Simulation summary

crystal & space group & case & method & remark & result \\
\hline
Ru(0001) with 1.0 F/nm² on the terrace & - & etch step *RuO + *F → RuOF(g) (the Ru is an adatom, and takes F from the terrace), surface area of 1.01 nm² per cell & rev-vdW-DF2//r²SCAN+rVV10 & not checked against measurements; a higher saddle may lie on the way; a structure isn't fully relaxed; the saddle may be that of another motion & reverse barrier (from the adsorbed products) 0.66 eV \\
gaseous SeCl3 & - & name: selenium trichloride & binary-encounter-Bethe (BEB) theory on Hartree-Fock orbitals with an ωB97M-V threshold & not checked against measurements & electron-impact ionization rate coefficient (Maxwellian electrons, kT = 2 eV) 2.4e-16 m³/s; electron-impact ionization rate coefficient (Maxwellian electrons, kT = 3 eV) 2.3e-15 m³/s; electron-impact ionization rate coefficient (Maxwellian electrons, kT = 5 eV) 1.6e-14 m³/s; electron-impact ionization rate coefficient (Maxwellian electrons, kT = 10 eV) 8.9e-14 m³/s \\
tungsten & Im$\bar{3}$m & substitutional cadmium impurity & r²SCAN + defect scattering theory & spin-orbit coupling would change it & residual resistivity in the dilute limit 9.02 μΩ cm per at.% \\
β-Si$_3$N$_4$(0001) (NH$_2$: 6.0 nm⁻², NH: 6.0 nm⁻²) & - & gain peak (mostly the N-H stretch of hydrogen-bonded NH bonded to two Si; the lower in wavenumber of 2 such) in the infrared difference spectrum (after less before, reacting groups only, field normal to the surface, 20 cm-1 line width) of the step N-H* + SiH2I2 → N-SiH2I* + HI, in-plane cell area of 1.5 nm² & r²SCAN+rVV10 & not checked against measurements; the product may have lower forms & infrared intensity gained (per cell, as that of one line of the same height) 84 km/mol \\
adsorption structure of SiH$_2$ on bare, non-hydroxylated α-Al$_2$O$_3$(0001) & - & intact molecule, surface coverage 0.73 nm^-2 & r²SCAN+rVV10 & at best metastable, as a reacted form is lower in r2SCAN+rVV10 & net Bader charge on the adsorbate 0.12 e; vacuum level shift on adsorption 0.14 eV \\
substrate-free alpha-Ga$_2$O$_3$ film (R$\bar{3}$c corundum) with (11$\bar{2}$0) orientation and 3 layers of cations & - & Miller indices referred to a 5.0 × 5.0 × 13.4 Å cell, clean surface & PBEsol on r²SCAN+rVV10 geometries & not checked against measurements; it may have no barrier to the lower form; only metastable & surface energy (mean of both faces) 1.51 J/m²; energy relative to the bulk β (C2/m) phase 631.8 meV per cation; magnitude of the difference between its faces' vacuum levels 0.00 eV \\
silicon carbide & P6$_3$mc & Si vacancy at the Si core of the basal 90° Shockley partial, 4H polytype, Burgers vector 1/3⟨1-100⟩, line along ⟨11-20⟩, glide plane (0001), core structure: glide set, with the double-period reconstruction, one defect per 12.3 Å of line & HSE06 on r²SCAN geometries & the same calculation in r2SCAN missed its lab check in Si; a neighbour fills the vacancy at the core or in the bulk & binding energy to the dislocation (positive if they attract, charge +1) 3.35 eV; binding energy to the dislocation (positive if they attract, charge +2) 3.18 eV; binding energy to the dislocation (positive if they attract, charge -1) 3.71 eV; binding energy to the dislocation (positive if they attract, charge -2) 3.72 eV \\
the reaction SiI2CH2CHCH2* → SiICH2CHCH2* + I* on Si-terminated CoSi2(111) & - & - & harmonic transition-state theory on optB88-vdW//rev-vdW-DF2 & the same calculation in rev-vdW-DF2 missed its lab check on barriers & log10 of the forward rate constant in s⁻¹ (200 °C) 10.7; log10 of the forward rate constant in s⁻¹ (300 °C) 11.1; log10 of the forward rate constant in s⁻¹ (400 °C) 11.3; log10 of the backward rate constant in s⁻¹ (300 °C, per site at unit coverages) 8.5 \\